orthorhombic BaB2Se6 in Cmce, orthorhombic, Cl_{Se}, Wyckoff position 16g (0.21, 0.19, 0.59) | r²SCAN with HSE06 band edges | unpaired electrons (charge +1) 0.00 | unpaired electrons (charge 0) 1 | unpaired electrons (charge -1) 0.00
Sr2NbN3 in C2/c, S on N's site, site 8f at 0.17 0.34 0.37 | r²SCAN with HSE06 band edges | unpaired electrons (charge +1) 0.00 | unpaired electrons (charge 0) 1 | unpaired electrons (charge -1) 0.00
GaAl2P3 in Cc, Al vacancy, site 4a at 0.5 0.08 0.5 | r²SCAN with HSE06 band edges (remark: further charges may be stable) | unpaired electrons (charge +1) 0.00
cubic CaTe2 in Pa-3, cubic, Br_{Te} | r²SCAN+rVV10 with HSE06 band edges | unpaired electrons (charge +1) 0.00 | unpaired electrons (charge 0) 1 | unpaired electrons (charge -1) 0.00
BaTeO3 in P21/m, O vacancy, site 2e at 0.85 0.25 0.89 | r²SCAN with HSE06 band edges | unpaired electrons (charge +2) 0.00 | unpaired electrons (charge 0) 0.00 | unpaired electrons (charge -1) 1
AgMg2AlSe4 in I-42m, Si on Al's site | r²SCAN+rVV10 with HSE06 band edges | unpaired electrons (charge +1) 0.00 | unpaired electrons (charge 0) 1 | unpaired electrons (charge -1) 0.00
monoclinic TiSn9O20 in C2/m, monoclinic, Cl_{O}, atomic position 4i: 0.06, 0, 0.25 | r²SCAN with HSE06 band edges (remark: further charges may be stable) | unpaired electrons (charge +1) 0.00 | unpaired electrons (charge 0) 1
CrVO4-type InPO4 in Cmcm, orthorhombic, Zr_{In} | r²SCAN with HSE06 band edges (remark: further charges may be stable) | unpaired electrons (charge +1) 0.00 | unpaired electrons (charge 0) 1
orthorhombic Ca3InP3 in Pnma, orthorhombic, Cr_{In} | r²SCAN with HSE06 band edges | unpaired electrons (charge +1) 2 | unpaired electrons (charge 0) 3 | unpaired electrons (charge -1) 4 | unpaired electrons (charge -2) 5
tetragonal HgBeS2 in I-42d, tetragonal, S_{Hg} | r²SCAN with HSE06 band edges | unpaired electrons (charge +2) 0.00 | unpaired electrons (charge +1) 1 | unpaired electrons (charge 0) 0.00 | unpaired electrons (charge -1) 1 | unpaired electrons (charge -2) 0.00
ε-Ag2V4O11, interstitial vanadium | r²SCAN with HSE06 band edges (remark: further charges may be stable) | unpaired electrons (charge +5) 0.00 | unpaired electrons (charge +4) 1 | unpaired electrons (charge +3) 0.00
tetragonal SiS2 in I-42d, Co on Si's site | r²SCAN with HSE06 band edges | unpaired electrons (charge +1) 0.00 | unpaired electrons (charge 0) 3 | unpaired electrons (charge -1) 4 | unpaired electrons (charge -2) 3
CaSnF6 in R-3, Sb on Sn's site | r²SCAN with HSE06 band edges | unpaired electrons (charge +1) 0.00 | unpaired electrons (charge 0) 1 | unpaired electrons (charge -1) 0.00
Ga4As3P in P-43m, Ga vacancy | r²SCAN with HSE06 band edges | unpaired electrons (charge +3) 0.00 | unpaired electrons (charge +1) 0.00 | unpaired electrons (charge -2) 1 | unpaired electrons (charge -3) 0.00
GaAl7O12 in R-3, O vacancy, site 18f at 0.0 0.16 0.25 | r²SCAN with HSE06 band edges (remark: further charges may be stable) | unpaired electrons (charge +2) 0.00 | unpaired electrons (charge +1) 1 | unpaired electrons (charge 0) 0.00 | unpaired electrons (charge -1) 1 | unpaired electrons (charge -2) 0.00
orthorhombic NaCuZrS3 in Cmcm, orthorhombic, V_{Zr} | r²SCAN with HSE06 band edges | unpaired electrons (charge 0) 0.00 | unpaired electrons (charge -2) 0.00 | unpaired electrons (charge -3) 1 | unpaired electrons (charge -4) 0.00